{"compound": "2H-BaCoO3", "space_group": "P63/mmc", "method": "PBEsol+U", "remark": "without LO-TO splitting", "maximum zone-center phonon frequency (no LO-TO splitting) [1/cm]": 649}
{"compound": "Ba2F2Te", "space_group": "I4/mmm, #139", "system": "mobile holes (h⁺)", "method": "HSE06+SOC", "thermoelectric power (TEP) at 600 K with doping of 1e+18 per cubic centimetre [μV K⁻¹]": 657, "thermoelectric power (TEP) at 600 K with doping of 1e+19 per cubic centimetre [μV K⁻¹]": 460, "thermoelectric power (TEP) at 600 K with doping of 1e+20 per cubic centimetre [μV K⁻¹]": 272, "thermoelectric power (TEP) at 600 K with doping of 1e+21 per cubic centimetre [μV K⁻¹]": 146}
{"compound": "O25Ta9V", "space_group": "I-4, #82", "method": "r2SCAN meta-GGA", "centre wavenumber of the strongest Raman band [1/cm]": 661, "percent of the area under the Raman spectrum due to the strongest band": 13, "scattering efficiency per unit path length and solid angle of the strongest Raman peak [×10⁻⁹ per cm per sr]": 260, "Raman scattering efficiency integrated over the whole spectrum [×10⁻⁹ per cm per sr]": 1900, "average electronic permittivity εel": 4.73}
{"compound": "BaCuP", "space_group": "P6_3/mmc, #194", "system": "mobile holes (h⁺)", "method": "r2SCAN+SOC", "remark": "The undoped crystal's own electrons and holes change the coefficient by 10 μV/K or more up to 10²⁰ per cm³ at 300 K, up to 10²¹ at 600 K and up to 10²¹ at 900 K, and the second set's often at heavier doping and lower temperature too. Those values, of which some even have their sign reversed, hang on the overlap, and on giving electrons and holes the same relaxation time. r2SCAN can close a real gap. HSE06 gives these bands no gap", "thermoelectric power (TEP) at 600 K with doping of 1e+18 per cubic centimetre [μV K⁻¹]": 0, "thermoelectric power (TEP) at 600 K with doping of 1e+19 per cubic centimetre [μV K⁻¹]": 0, "thermoelectric power (TEP) at 600 K with doping of 1e+20 per cubic centimetre [μV K⁻¹]": 5, "thermoelectric power (TEP) at 600 K with doping of 1e+21 per cubic centimetre [μV K⁻¹]": 39}
{"compound": "CaGa2Te4", "space_group": "I-4, #82", "method": "r2SCAN+rVV10", "remark": "has imaginary modes", "most negative phonon frequency [1/cm]": -27, "ω_max [1/cm]": 238, "highest LO phonon frequency at Γ [1/cm]": 238}
{"compound": "CdSnAsP", "space_group": "I212121", "system": "at 300 K", "method": "r2SCAN+rVV10", "third- to second-order force ratio F3/F2 in percent at classical thermal displacements": 19, "percentage share of four-phonon interactions in the scattering of heat-conducting phonons": 20, "off-diagonal contribution to lattice thermal conductivity in percent": 1}
{"compound": "Ga3O7P", "space_group": "R3m, #160", "method": "r2SCAN meta-GGA", "remark": "signs depend on the cell's orientation", "lattice contribution to the linear electro-optic coefficient r13 [pm/V]": 0.59, "lattice contribution to the linear electro-optic coefficient r51 [pm/V]": 0.49, "lattice contribution to the linear electro-optic coefficient r22 [pm/V]": 0.40, "lattice contribution to the linear electro-optic coefficient r33 [pm/V]": 0.40}
{"compound": "AgSe8Y5", "space_group": "F-43m, #216", "method": "r2SCAN and r2SCAN+rVV10", "remark": "signs depend on the cell's orientation", "Pockels tensor component r41 (electronic part) [pm/V]": -0.99}
{"compound": "C16H14K2N6O5", "space_group": "C2", "system": "electrons", "method": "HSE06+SOC", "thermoelectric power (TEP) at room temperature with doping of 1e+18 per cubic centimetre [μV K⁻¹]": -611, "thermoelectric power (TEP) at room temperature with doping of 1e+19 per cubic centimetre [μV K⁻¹]": -413, "thermoelectric power (TEP) at room temperature with doping of 1e+20 per cubic centimetre [μV K⁻¹]": -215, "thermoelectric power (TEP) at room temperature with doping of 1e+21 per cubic centimetre [μV K⁻¹]": -40}
{"compound": "Sr3Si2B6O16", "space_group": "P-1", "system": "at 300 K", "method": "r2SCAN meta-GGA", "intragrain lattice thermal conductivity along a for a grain size of 100 nm [W/m·K]": 4.0, "lattice thermal conductivity along the b axis within a single 100 nm grain [W/m·K]": 2.3, "intragranular κ_lat along the c axis (grain size 100 nm) [W/m·K]": 4.3}
{"compound": "zinc-blende GaAs", "space_group": "F-43m", "method": "r2SCAN meta-GGA", "elastic constant C11 [GPa]": 117, "elastic constant C12 [GPa]": 50.3, "elastic constant C44 [GPa]": 60.4, "expt.": "C11 119 GPa (zincblende, 300 K, recommended value), C12 53.2 GPa (zincblende, single crystal, pure), C44 59.4 GPa (zinc blende)"}
{"compound": "CuF6Ga", "space_group": "R-3, #148", "method": "r2SCAN and HSE06", "total (electronic + ionic) dielectric constant": 7}